Task: estimate the DFT (PBE) result for CaW2O7 (No. 166).
Answer: ρ_calc 3.37 g/cm³ and atomisation energy per atom 6.50 eV/atom